r²SCAN predicts that cubic FeSi2 (Fm-3m, no. 225) has a lowest optical phonon frequency at Γ (imaginary shown as negative) of 308.8 1/cm.